Calculated properties

Compound & Space group & Theory & Energy above the ground-state hull [meV/atom] & Energy of cohesion [eV/atom] & D$_{calc}$ [g/cm³] \\
\hline
C$_{14}$H$_{17}$ClO$_3$S & P2$_1$, no. 4 & r2SCAN+rVV10 & 167 & 4.70 & 1.43 \\
C$_{11}$H$_{11}$Fe$_2$NO$_7$S$_2$ & P$\bar{1}$, no. 2 & r2SCAN+rVV10 & 298 & 4.86 & 1.91 \\